Simulation summary

orthorhombic NiPt₃La₄ in Pmm2, orthorhombic / HSE12s / N(E) within ~0.4 eV of EF: 0.652 states/eV per atom
cubic RhMoZrHf in F4̄3m, cubic, Fe_Rh center, 1 in 8 / DFT (r2SCAN) / N(E) within ~0.4 eV of EF: 0.718 states/eV per atom / spin polarisation in the vicinity of the Fermi level: -15.68 % / cell spin magnetic moment: 3.801 μ_B / largest on-site spin moment: 3.067 μ_B
Ti2TaMoS8 in Imm2, neutral Ta-on-Ti antisite, 24-atom cell / r2SCAN+D3(BJ)-ATM / N(E) within ~0.4 eV of EF: 0.485 states/eV per atom
BaRhAl6 in P4/mmm, neutral Al-on-Rh antisite, 32-atom cell / DFT (r2SCAN) / N(E) within ~0.4 eV of EF: 0.305 states/eV per atom
Y5Ag2In in I4/mcm / hybrid DFT (HSE06) / N(E) within ~0.4 eV of EF: 0.916 states/eV per atom
monoclinic Sn₂TaZrS₈ in P2/m, monoclinic, neutral V_S center (site 1 of 4), 24-atom cell / rVV10 / N(E) within ~0.4 eV of EF: 0.283 states/eV per atom
triclinic AlIn₅N₅As in P1, triclinic, Cd_In center (site 3 of 5), 1 in 10 / DFT (r2SCAN) / N(E) within ~0.4 eV of EF: 0.058 states/eV per atom
tetragonal CuBa₂HgO₄ in P4/mmm, tetragonal, neutral V_Hg center, 32-atom cell / vdW-DF-cx / N(E) within ~0.4 eV of EF: 0.293 states/eV per atom
trigonal ZnIr₂Y₃Mg₃ in P31m, trigonal, Zr_Y center, 1 in 9 / DFT (r2SCAN) / N(E) within ~0.4 eV of EF: 0.624 states/eV per atom
monoclinic WTa₅C₆ in C2/m, monoclinic / r2SCAN+SOC / N(E) within ~0.4 eV of EF: 0.329 states/eV per atom
tetragonal MnGe₂ in I4/mcm, tetragonal, Co_Mn center, 1 in 8 / DFT-LDA (remark: doubtful: the cells may differ in a second way, such as a distortion that only some of them made, so their differences needn't come from the stated change) / N(E) within ~0.4 eV of EF: 0.641 states/eV per atom / spin polarisation in the vicinity of the Fermi level: -2.71 %
MoAlN2 in P3m1, C substituting for N (next to 3 Al and 1 Mo), 5.56% C / rev-vdW-DF2 (remark: doubtful: the cells may differ in a second way, such as a distortion that only some of them made, so their differences needn't come from the stated change) / N(E) within ~0.4 eV of EF: 0.337 states/eV per atom